Simulation summary

Within optB88-vdW//rev-vdW-DF2, the elementary step MoCl5* → MoCl4* + Cl* on Cl-covered Mo(110) with 8.0 preadsorbed Cl atoms per nm² (1.12 nm² surface supercell) (remark: the same calculation in rev-vdW-DF2 missed its lab check on clean surfaces' barriers; the barrier may be too high, as the path starts above the reactants' lowest state; the layer rearranges into a higher form than its reference, and a lower one may exist; the barrier may be too low, as DFT didn't follow the whole path; the clean surface's value is doubtful; it binds differently on the clean surface) is found to have a coverage-induced shift of the transition-state energy from its clean-surface value, both relative to the gas phase of 5.64 eV.

H2* dissociation to 2 H* on the Ru(10-15) surface covered with 2.4 EtCp per nm² (1.69 nm² surface supercell) was studied in r2SCAN+rVV10//rev-vdW-DF2 (remark: the same calculation in rev-vdW-DF2 missed its lab check on clean surfaces' barriers; the clean surface's cell may differ in width), where its coverage-induced shift of the transition-state energy from its clean-surface value, both relative to the gas phase equals 0.34 eV.

Within optB88-vdW//rev-vdW-DF2, the reaction Rh(C2H4)2(Cp)* → Rh(C2H4)(Cp)* + C2H4* on Rh(111) precovered with 10.2 O per nm² (1.57 nm² surface supercell) (remark: the same calculation in rev-vdW-DF2 missed its lab check on clean surfaces' barriers; it binds differently on the clean surface) is found to have a coverage-induced shift of the transition-state energy from its clean-surface value, both relative to the gas phase of -1.19 eV.